Calculations on the reaction Al(C2H5)Cl2* → Al(C2H5)Cl* + Cl* on Al/Co-terminated CoAl(110) with harmonic transition-state theory on optB88-vdW//rev-vdW-DF2 (remark: the same calculation in rev-vdW-DF2 missed its lab check on barriers; the saddle is mainly another motion than the bond's breaking) yield a log10 of the forward rate constant in s⁻¹ (200 °C) of 12.2, a log10 of the forward rate constant in s⁻¹ (300 °C) of 12.2, a log10 of the forward rate constant in s⁻¹ (400 °C) of 12.2, a log10 of the backward rate constant in s⁻¹ (300 °C, per site at unit coverages) of 9.5 and a log10 of the reaction probability per collision from the gas (300 °C) of 0.0.
With harmonic transition-state theory on rev-vdW-DF2, we obtain for the surface reaction CH$_{4}$_ads → CH$_{3}$_ads + H_ads on NiSi(111), Ni/Si termination (remark: this method missed its lab check on barriers) a log10 of the forward rate constant in s⁻¹ (200 °C) of -1.1, a log10 of the forward rate constant in s⁻¹ (300 °C) of 0.9, a log10 of the forward rate constant in s⁻¹ (400 °C) of 2.3, a log10 of the backward rate constant in s⁻¹ (300 °C, per site at unit coverages) of -5.1 and a log10 of the reaction probability per collision from the gas (300 °C) of -10.4.